LDA gives a neutral Si vacancy in MgZnSiO4 (Pmc21) (28-atom cell) (remark: doubtful: the moment doesn't fit the electron count, so bands are partly filled on this k-mesh) a net spin magnetisation per cell of 2.944 μB and a largest single-site spin moment (m_max) of 0.531 μB.

r²SCAN gives a neutral vacant P site (next to 3 Al and 1 Ga) in Al2 Ga1 P3 (P3m1) (24 atoms/cell) (remark: doubtful: the moment doesn't fit the electron count, so bands are partly filled on this k-mesh) a net spin magnetisation per cell of 0.888 μB and a largest single-site spin moment (m_max) of 0.065 μB.

r2SCAN+rVV10 gives Au substituting for Pb (site 3 of 3) in Pb3Hf2SnO9 (P3m1) (1 in 9) a net spin magnetisation per cell of 1 μB and a largest single-site spin moment (m_max) of 0.381 μB.

PBEsol gives Ge substituting for P in Li5 P1 S1 (P4/mmm) (sublattice concentration 1/8) (remark: doubtful) a net spin magnetisation per cell of 0.256 μB and a largest single-site spin moment (m_max) of 0.057 μB.

DD-PBE0 predicts that a neutral Te-on-Cl antisite in SbTeCl (P3m1) (27-atom cell) has a net spin magnetisation per cell of 1 μB and a largest single-site spin moment (m_max) of 0.342 μB.

TASK gives Br substituting for Se (site 3 of 4) in W3MoS2Se4Te2 (P3m1) (1 in 12) (remark: doubtful) a net spin magnetisation per cell of 0.047 μB and a largest single-site spin moment (m_max) of 0.010 μB.

PBEsol gives Se substituting for O (next to 6 Ba) in Ba3NiO4 (R-3c) (1 in 16) a net spin magnetisation per cell of 8 μB and a largest single-site spin moment (m_max) of 1.248 μB.

LDA gives a neutral Cu interstitial in In2 Se6 Zn3 (P3m1) (33 atoms/cell) (remark: doubtful) a net spin magnetisation per cell of 0.000 μB and a largest single-site spin moment (m_max) of 0.000 μB.

BLYP predicts that a neutral native vanadium interstitial in O6 Ta2 V1 (P-31m) (27 atoms/cell) has a net spin magnetisation per cell of 10 μB and a largest single-site spin moment (m_max) of 2.349 μB.

r2SCAN+rVV10 gives Mg substituting for Li (site 2 of 2) in Ca1 Cl6 Li2 Pb1 (R3) (sublattice concentration 1/8) a net spin magnetisation per cell of 1 μB and a largest single-site spin moment (m_max) of 0.345 μB.

BLYP gives Cr substituting for P in CuPN2 (I-42d) (1 in 8) a net spin magnetisation per cell of 1 μB and a largest single-site spin moment (m_max) of 1.116 μB.

PBEsol predicts that Au substituting for Mn in Mn1 S4 Sc2 (C2/m) (sublattice concentration 1/4) has a net spin magnetisation per cell of 4.035 μB and a largest single-site spin moment (m_max) of 4.050 μB.

PBEsol predicts that Zr substituting for La in MgLa2SnO6 (R-3) (1 in 6) has a net spin magnetisation per cell of 1 μB and a largest single-site spin moment (m_max) of 0.306 μB.

r²SCAN predicts that a neutral vacant Rb site in Cr1 Li1 O4 Rb1 (P31c) (42 atoms/cell) has a net spin magnetisation per cell of 1 μB and a largest single-site spin moment (m_max) of 0.080 μB.

SOGGA11 gives As substituting for P in Cu1 O8 P2 Sr2 (C2/m) (sublattice concentration 1/4) (remark: not the ground state) a net spin magnetisation per cell of 0.000 μB and a largest single-site spin moment (m_max) of 0.000 μB.

r²SCAN predicts that P substituting for Se (next to 3 Mg and 1 Zn) in ordered Mg0.25Cd0.5Zn0.25Se (P3m1) (sublattice concentration 1/16) (remark: doubtful: the moment doesn't fit the electron count, so bands are partly filled on this k-mesh) has a net spin magnetisation per cell of 0.794 μB and a largest single-site spin moment (m_max) of 0.285 μB.

r²SCAN predicts that Br substituting for Cl (3-fold site) in Na2Mn3Cl8 (R-3m) (1 in 16) has a net spin magnetisation per cell of 30 μB and a largest single-site spin moment (m_max) of 4.540 μB.

r²SCAN predicts that W substituting for Se in Cl6 Rb2 Se1 (Fm-3m) (sublattice concentration 1/4) has a net spin magnetisation per cell of 2 μB and a largest single-site spin moment (m_max) of 1.385 μB.

r²SCAN gives Ga substituting for Ge in strontium orthogermanate (P2_1/c) (sublattice concentration 1/4) a net spin magnetisation per cell of 1 μB and a largest single-site spin moment (m_max) of 0.579 μB.

r²SCAN predicts that S substituting for Cl (site 2 of 2) in RbCl (R3m) (7.14% S) has a net spin magnetisation per cell of 1 μB.

PBEsol gives Co substituting for Li in lithium iodate (P3) (sublattice concentration 1/6) a net spin magnetisation per cell of 2 μB and a largest single-site spin moment (m_max) of 1.845 μB.

r²SCAN gives P substituting for Se in GeSe2 (C2/m) (1 in 24) a net spin magnetisation per cell of 1 μB and a largest single-site spin moment (m_max) of 0.457 μB.

PBEsol gives H substituting for O in α-cristobalite germanium dioxide (P4_12_12) (sublattice concentration 1/16) a net spin magnetisation per cell of 1 μB and a largest single-site spin moment (m_max) of 0.102 μB.

HSE06 predicts that neutral Mo on the Se site (site 3 of 4) in a sheet of ordered W0.25Mo0.75SeTe (72 atoms/cell) has a net spin magnetisation per cell of 2 μB and a largest single-site spin moment (m_max) of 2.002 μB.